Calculated properties

[r2SCAN, from the Fermi surface] TiNiSi-type MnCoSi: average Drude plasma frequency = 3.00 eV